single Y adatom on free-standing monolayer h-BN containing a B monovacancy with its 3 edge atoms substituted by O / HSE06+rVV10 on r2SCAN+rVV10 geometries (remark: the same calculation in r2SCAN+rVV10 missed its lab check) / binding energy (at its deepest site, against the free atom, positive if bound): 1.20 eV / energy relative to the free atom (at the transition state for passing through): 1.31 eV / energy relative to an adatom on the pristine sheet (at its deepest site): -0.67 eV / energy relative to an adatom on the pristine sheet (at the transition state for passing through): 1.83 eV